Computed values

| crystal | case | theory | result |
|---|---|---|---|
| gaseous WO2F2⁺ | doublet, cation of: difluorodioxotungsten | ωB97X-D3(BJ) | maximum Hirshfeld spin population on a single O atom 0.81; per-atom F Hirshfeld spin population -0.01 |
| gaseous SbO2Cl⁺ | doublet, cation of: chlorodioxoantimony | ωB97X-D3(BJ) | maximum Hirshfeld spin population on a single O atom 0.96; Hirshfeld spin density on Cl 0.01 |
| gaseous TaO2H⁺ | doublet, rearranged, cation of: hydridodioxotantalum | ωB97X-D3(BJ) | maximum Hirshfeld spin population on a single O atom 0.00; Hirshfeld spin density on H 0.00 |
| gaseous PO2H⁺ | doublet, cation of: hydridodioxophosphorus | ωB97X-D3(BJ) | maximum Hirshfeld spin population on a single O atom 0.88; Hirshfeld spin density on H 0.02 |